Computed values

Zr4Ta2Mn7 (R-3m) was studied in r²SCAN, where its modulus of rigidity (G) equals 82 GPa and its modulus of elasticity equals 193 GPa. Within r²SCAN, Ga5RuO4 (P21/c) is found to have a density of 7.21 g/cc, a formation energy ΔEcp relative to the most competing phases of 80 meV per atom, an E_coh per atom of 4.64 eV/atom and a DOS at the Fermi level of 0.14 per eV per atom. Mg2BeO3 (P61) was studied in r²SCAN, where its formation energy equals -2.85 eV/atom. Within HSE06, with r²SCAN's spin-orbit correction, SnS (P213) (light: lamp, lifetime: 1, gap: HSE06, bands: semilocal) is found to have a computed absorber band gap in the cell of 2.07 eV. In experiments on SnS (α, herzenbergite), the band gap is 1.1 eV (bulk). Within r²SCAN, Cu2NiZr (Pm) is found to have an average volume per atom of 13.8 Å3/atom. CoCr2Ga (P42/mmc) was studied in r²SCAN, where its net magnetic moment μ equals 0.32 μ_B/atom. Within r²SCAN, La3MoN5 (P4/ncc) (spin polarization neglected) is found to have an average volume per atom of 16.0 Å3/atom. Within r²SCAN+U, Mn2Na2O7Si2 (P21/c) is found to have a formation energy of -2.58 eV/atom. Within r²SCAN+rVV10, SiO2 (silica) (I-43m) is found to have a density of 1.81 g/cc, a formation energy ΔEcp relative to the most competing phases of 41 meV per atom and an E_coh per atom of 6.52 eV/atom. In the lab, SiO2 (phase not stated) shows a density of 2.65 g/cm³ (crystalline) and a cohesive energy of 445.8 kcal/mol (atomization enthalpy of polymeric solid). Within r²SCAN, Ba3O7V2 (I4/mmm) is found to have a largest hopping integral in the frontier d bands of 0.253 eV, a spread of the on-site energies of the frontier d orbitals of 0.13 eV, an energy width W of the d bands nearest the Fermi level of 2.22 eV and an effective lattice dimensionality set by the strong intersite hopping amplitudes of 2. IrMn2 (P4/mmm) was studied in r²SCAN, where its net magnetic moment μ equals 0.00 μ_B/atom. Ag6BrF23K6 (Fmm2) was studied in r²SCAN, where its average volume per atom equals 17.2 Å3/atom.